First-principles data

## Pt6Ni5P (Immm, no. 71), (010) slab, 10.4 Å film
BEEF-vdW results
mean density of states in a window of roughly ±0.2 eV centred on EF: 1.382 states/eV per atom
spin polarization near EF: -60.13 %
largest atomic spin magnetic moment: 0.797 Bohr magnetons